Simulation summary

formula & symmetry & system & functional & remark & result \\
\hline
AgAuCaSr & - & (110)-oriented film, thickness ≈ 8 Å, Hg substituted for the outermost Ag & DFT-r2SCAN & - & density of states within about 0.2 eV of the Fermi energy 0.798 states/eV per atom \\
RuSeSn & - & (010)-oriented film, thickness ≈ 9 Å, indices referred to the ordered cell, Te substituted for the outermost Se & DFT-r2SCAN & - & density of states within about 0.2 eV of the Fermi energy 0.601 states/eV per atom \\
Al₃Ti₂(110) & No. 83 & 17.7 Å thick & DFT-HSE06 & - & density of states within about 0.2 eV of the Fermi energy 0.519 states/eV per atom \\
titanium(IV) telluride & No. 186 & 2D form, 4L & vdW-DF-cx & - & density of states within about 0.2 eV of the Fermi energy 0.506 states/eV per atom \\
Ta2CN & P-6m2 & (11-20) surface, 4.5 Å film & DFT-r2SCAN & - & density of states within about 0.2 eV of the Fermi energy 0.681 states/eV per atom \\
GeSi₂Ti₆ & No. 189 & - & DFT-HSE06 & - & density of states within about 0.2 eV of the Fermi energy 0.440 states/eV per atom \\
AlCo₃Hf₂(101̄0) & No. 194 & 8.7 Å thick & DFT-HSE06 & doubtful: the cells may be in different spin or electronic states, so their differences needn't come from the stated change & density of states within about 0.2 eV of the Fermi energy 0.342 states/eV per atom \\
GeMn₄S₈(001) & No. 216 & 9.3 Å thick & DFT (LDA) & - & density of states within about 0.2 eV of the Fermi energy 0.513 states/eV per atom; spin polarization around the Fermi energy 42.03 %; largest local magnetic moment (spin contribution) 3.918 μB \\
Cu₄Hf₂Ni₃ & No. 12 & - & DFT-PBEsol & - & density of states within about 0.2 eV of the Fermi energy 0.452 states/eV per atom; Hill shear modulus 84.26 GPa; polycrystalline Young's modulus (Hill) 219.1 GPa; Hill-averaged Poisson ratio 0.300; polycrystalline P-wave velocity 5.108 km/s; polycrystalline shear wave velocity 2.729 km/s \\
Ir₂VZn(110) & No. 123 & 9.9 Å thick & DFT-HSE06 & - & density of states within about 0.2 eV of the Fermi energy 0.483 states/eV per atom \\
Mg3La3PdIn2 & P-62m & (10-10) surface, 13.2 Å film & r2SCAN+SOC & - & density of states within about 0.2 eV of the Fermi energy 1.059 states/eV per atom \\
GeHfRh(101̄0) & No. 189 & 22.7 Å thick & DFT-HSE06 & - & density of states within about 0.2 eV of the Fermi energy 0.424 states/eV per atom \\
Au2CuSn4 & C2/m & (001) surface, 17.6 Å film & rev-vdW-DF2 & - & density of states within about 0.2 eV of the Fermi energy 0.392 states/eV per atom \\
Mg₄Rh₅Sc(110) & No. 123 & 6.6 Å thick & DFT-PBEsol & - & density of states within about 0.2 eV of the Fermi energy 0.906 states/eV per atom \\
CoMoSi & No. 216 & - & DFT (LDA) & - & density of states within about 0.2 eV of the Fermi energy 1.589 states/eV per atom; avg. Fermi velocity vF 1.795 10⁵ m/s; largest local magnetic moment (spin contribution) 0.000 μB \\
C₂Nb₂Zr(100) & No. 71 & 8.1 Å thick & BEEF-vdW & - & density of states within about 0.2 eV of the Fermi energy 0.614 states/eV per atom \\